Formula	Symmetry	Case	Functional	Remark	Result
w-AlN	-	B incorporated on the N sublattice, at the allowed chemical potentials that minimize its formation energy	r²SCAN with HSE06 band edges	-	formation energy with the Fermi level at midgap 4.26 eV
ZrHfO$_{4}$	Pc	complex formed by Al incorporated on the Zr sublattice and La incorporated on the Hf sublattice, ordered arrangement of the alloy atoms	HSE	-	metastable charge-state transition level (-2/-1) referenced to the VBM 1.21 eV; metastable charge-state transition level (-2/-1) under the CBM 4.37 eV
Sn$_{0.738}$Zr$_{0.262}$O$_{2}$	P4$_{2}$/mnm	random solid solution	r²SCAN	-	ΔE$_{mix}$ 14.9 meV/atom; regular solution parameter Ω 0.232 eV per shared site; ρ$_{calc}$ 6.45 g/cm3; excess volume relative to Vegard's law 0.2 %
Al$_{3}$LaCaO$_{7}$ (100) surface	P2$_{1}$	terminated by half a plane of La over Ca	r²SCAN	-	specific surface energy 1.36 J m-2
VCa$_{2}$O$_{4}$Cl	Pbcm	O vacancy defect, 8e Wyckoff site, (x, y, z) = (0.46, 0.23, 0.62)	r²SCAN with HSE06 band edges	further charges may be stable	unpaired-spin count for q = +2 0.00; unpaired-spin count for q = +1 1; unpaired-spin count for q = 0 0.00
ZrFe$_{0.5}$Co$_{0.5}$Si	Pnma	random solid solution	r²SCAN	-	ΔE$_{f}$ -0.73 eV per atom
FePd3Pt4	I4/mmm	(114) surface, ending in FePd3Pt4 over FePd3Pt4	r²SCAN	-	specific surface energy 1.69 J m-2
MgZrIrIn	F-43m	Ga on In's site, in the growth that favours it most	r²SCAN with HSE06 band edges	-	defect formation energy of the 0 charge state for E$_{F}$ at the valence band edge 0.15 eV